DFT results

Compound & Symmetry & Case & Method & Remark & Principal ¹¹B hyperfine coupling constant of smallest magnitude [MHz] & Intermediate-magnitude principal value of A(¹¹B) [MHz] & Largest-magnitude principal value of A(¹¹B) [MHz] & Core polarisation term of the ¹¹B isotropic HFCC [MHz] \\
\hline
BN & F-43m & C on N's site next to a vacancy of N, charge -1, spin 1/2, about Cs symmetry, nucleus: B with 3 N at 1.53 to 1.64 Å, 2.62 Å from the atom with the most spin, mean of 2 alike & HSE & in a test radical the isotropic part was over 25% off the all-electron value & 96.1 & 97.9 & 133 & -12.0 \\